bismuth disulfide(001) slab in C2/m, d_slab = 4.4 Å
functional: TPSS
remark: doubtful: it includes the strain energy of another functional's geometry
surface energy: 0.08 J/m²

MgTiAgTl(110) slab in F-43m, d_slab = 7.2 Å
functional: DFT-PBE
average nearest-neighbor distance: 2.853 angstrom
slab thickness d between the centres of the outermost atoms: 5.747 angstrom
shortest interatomic distance: 2.767 angstrom

ordered Mg0.5Cd0.5Te0.75Se0.25 in C2
functional: PET-OMat-S (machine-learned potential)
polycrystalline shear wave velocity: 1.690 km s⁻¹
Debye characteristic temperature from elastic data: 175.3 K

Ta3GeSi5, (001) thin film, t_film ≈ 13 Å, surface ∥ parent {0001}_hex
functional: DFT (r2SCAN)
workfunction: 4.27 eV

MgZr2TiBi2(100) slab in Immm, d_slab = 6.3 Å
functional: DFT-PBE
remark: doubtful: the cell's symmetry or starting geometry may have kept it from a lower structure
density of states within about 0.2 eV of the Fermi energy: 1.010 states/eV per atom

SrCa2Ga3Ge3H3 in R3
functional: PW91
atomic volume: 18.6 Å³/atom

B3N2As(100) slab in Imm2, d_slab = 8.6 Å
functional: BLYP
ionization potential: 5.52 eV

boron subphosphide in R-3m, neutral B vacancy (next to 6 B), P-rich environment, 28 atoms per supercell
functional: WC
remark: doubtful: it includes the strain energy of another functional's geometry
formation enthalpy: 4.72 eV